DFT results

| Compound | Case | Theory | Result |
|---|---|---|---|
| gaseous IrO2Br2 | name: dibromodioxoiridium | ωB97X-D3(BJ) | center-to-ligand Ir-O separation 1.703 Å; center-to-ligand Ir-Br separation 2.359 Å; Br–Ir–Br interatomic angle 90 °; θ_min(Br–Ir–O) 110 °; largest Br–Ir–O bond angle 111 °; O–Ir–O interatomic angle 121 ° |
| transition state of the gas-phase protolysis Ir(acac)(CO)2 + N2H4 → Ir(NH2NH)(CO)2 + Hacac | singlet path; Hacac: acetylacetone (enol), acac: acetylacetonate | ωB97X-D3(BJ) | d(Ir–O) of the breaking bond 2.08 Å; Mayer bond order of the breaking Ir–O bond 0.34; d(H–N) of the breaking bond 2.34 Å; Mayer bond order of the breaking H–N bond 0.07; forming Ir–N bond length 2.02 Å; Mayer bond order of the incipient Ir···N bond 0.75 |
| gaseous Ir(OAc)2⁻ | singlet, anion of: bis(acetato)iridium | ωB97X-D3(BJ) | center-to-ligand Ir-O separation 2.130 Å; smallest O–Ir–O valence angle 61 °; maximum bond angle θ(O-Ir-O) 180 ° |
| the transition state of the gas-phase protolysis Ir(acac)(cod) + HCl → Ir(cod)Cl + Hacac | singlet path; Hacac: acetylacetone (enol), acac: acetylacetonate, cod: 1,5-cyclooctadiene | ωB97X-D3(BJ) | d(Ir–O) of the breaking bond 2.09 Å; Mayer bond order of the breaking Ir–O bond 0.57; d(H–Cl) of the breaking bond 1.50 Å; Mayer bond order of the breaking H–Cl bond 0.59; forming Ir–Cl bond length 2.74 Å; Mayer bond order of the incipient Ir···Cl bond 0.33 |
| gaseous Ir(hfac)(cod) | cod: 1,5-cyclooctadiene, hfac: hexafluoroacetylacetonato | PBE0-D3(BJ) | interatomic distance between the central iridium atom and the oxygen atom of the ligand 2.050 Å; d_min(Ir-C), central atom to ligand 2.086 Å; maximum centre–ligand Ir–C bond distance 2.098 Å; intrinsic atomic orbital charge on the central Ir 0.71 e; Bader partial charge on the Ir centre 0.75 e |
| gaseous IrOBr2 | name: dibromooxoiridium | ωB97X-D3(BJ) | r(Ir-O) 1.658 Å; center-to-ligand Ir-Br separation 2.320 Å; Br–Ir–Br interatomic angle 119 °; angle Br-Ir-O 121 ° |
| gas-phase protolysis Ir(acac)(cod) + CH3OH → Ir(CH3O)(cod) + Hacac | Hacac: acetylacetone (enol), acac: acetylacetonate, cod: 1,5-cyclooctadiene | ωB97X-D3(BJ) | distance between the newly bonded Ir and O atoms in the first product 1.93 Å; Mayer's bond order for the new iridium-oxygen bond in the first-listed product 0.77; Ir Hirshfeld charge (first product) 0.30 e; H-O distance (new bond, second product) 1.01 Å; BO_Mayer(H–O) of the new bond in product 2 0.86 |
| gas-phase protolysis IrCp(CO)2 + CH3OH → Ir(CH3O)(CO)2 + CpH | - | ωB97X-D3(BJ) | distance between the newly bonded Ir and O atoms in the first product 1.88 Å; Mayer's bond order for the new iridium-oxygen bond in the first-listed product 0.92; Ir Hirshfeld charge (first product) 0.15 e; H-C distance (new bond, second product) 1.11 Å; BO_Mayer(H–C) of the new bond in product 2 0.92 |
| gaseous Ir(acac)3 | acac: acetylacetonate | PBE0-D3(BJ) | distance from the Ir center to the coordinated O atom 2.001 Å; IAO charge on the central Ir 1.28 e; q(Ir) from Bader analysis, central atom 1.66 e |
| gaseous Ir(acac)2⁺ | triplet, cation of: bis(acetylacetonato)iridium | ωB97X-D3(BJ) | center-to-ligand Ir-O separation 1.951 Å; smallest O–Ir–O valence angle 87 °; maximum bond angle θ(O-Ir-O) 180 ° |
| gaseous Ir(thd)(CO)2⁻ | doublet, anion of: dicarbonyl(2,2,6,6-tetramethyl-3,5-heptanedionato)iridium | ωB97X-D3(BJ) | center-to-ligand Ir-O separation 2.018 Å; center-to-ligand Ir-C separation 1.835 Å; C–Ir–C interatomic angle 91 °; θ_min(C–Ir–O) 90 °; largest C–Ir–O bond angle 179 °; O–Ir–O interatomic angle 89 ° |
| gaseous IrO2⁺ | singlet, cation of: iridium dioxide | ωB97X-D3(BJ) | center-to-ligand Ir-O separation 1.653 Å; O–Ir–O interatomic angle 143 ° |
| reactant complex of the gas-phase protolysis Ir(acac)(cod) + HCl → Ir(cod)Cl + Hacac | singlet; Hacac: acetylacetone (enol), acac: acetylacetonate, cod: 1,5-cyclooctadiene | ωB97X-D3(BJ) | distance between the Ir and O atoms whose bond is broken in the reaction 2.05 Å; Ir-O Mayer bond order (bond broken by the reaction) 0.94; distance between the H and Cl atoms whose bond is broken in the reaction 1.33 Å; H-Cl Mayer bond order (bond broken by the reaction) 0.77; d(Ir–Cl) for the bond formed by the reaction 3.44 Å; Mayer bond index of the Ir-Cl bond that the reaction creates 0.13 |
| product complex of the gas-phase ligand exchange Ir(acac)(CO)2 + BH3 → IrH(CO)2 + BH2OC(CH3)(CHC(CH3)(O)) | singlet; acac: acetylacetonate | ωB97X-D3(BJ) | distance between the Ir and O atoms whose bond is broken in the reaction 3.19 Å; Ir-O Mayer bond order (bond broken by the reaction) 0.00; distance between the B and H atoms whose bond is broken in the reaction 4.38 Å; B-H Mayer bond order (bond broken by the reaction) 0.03; d(Ir–H) for the bond formed by the reaction 1.59 Å; Mayer bond index of the Ir-H bond that the reaction creates 0.83 |
| gaseous IrO2H2⁺ | singlet, cation of: dihydridodioxoiridium | ωB97X-D3(BJ) | center-to-ligand Ir-O separation 1.655 Å; center-to-ligand Ir-H separation 1.571 Å; H–Ir–H interatomic angle 82 °; angle H-Ir-O 103 °; O–Ir–O interatomic angle 145 ° |
| the gas-phase oxygen transfer Ir(acac)(CO) + N2O → IrO(acac)(CO) + N2 | acac: acetylacetonate | ωB97X-D3(BJ) | distance between the newly bonded Ir and O atoms in the first product 1.77 Å; Mayer's bond order for the new iridium-oxygen bond in the first-listed product 1.67; Ir Hirshfeld charge (first product) 0.23 e |